First-principles data

With DFT-r2SCAN, we obtain for Cs2BaCd2Se4 (C2/m, #12) a unit-cell edge length a of 17.44 Å, a lattice constant b of 4.536 Å, a unit cell dimension c of 8.698 Å, a ρ of 4.862 g cm⁻³, a mean NN distance of 2.946 Å and a β angle of the conventional unit cell of 110.4 °.
Calculations on anatase HfO2 (at 3 GPa) with DFT-r2SCAN yield a unit-cell edge length a of 3.965 Å, a unit cell dimension c of 10.39 Å, a ρ of 8.555 g cm⁻³, a mean NN distance of 2.041 Å, a smallest first-neighbour distance of hafnium of 2.041 Å and a distance from hafnium to the furthest atom in its first coordination sphere of 2.112 Å. Measurements on HfO2 (phase not stated) at ambient pressure find a density of 10.2 g/cm³.